DFT results

r²SCAN gives La2YScO6 (#146) (remark: doubtful: it includes the strain energy of another functional's geometry) an energy of mixing from Y3ScO6 and La3ScO6 in the R3 structure of -48.63 meV/atom.